First-principles data

rev-vdW-DF2 predicts that the reaction RhH(CO)4* → Rh(CO)4* + H* on Rh(111) precovered with 6.0 CO per nm² (1.01 nm² cell) (remark: the layer rearranges into a higher form than its reference, and a lower one may exist) has a TS Rh···H distance (bond cleavage) of 2.33 Å, an imaginary frequency of the transition state (magnitude, rigid slab) of 712 cm-1, a net QTAIM charge on the adsorbate in the transition state of -0.40 e and a ZPE(TS) − ZPE(reactant state) of -0.03 eV.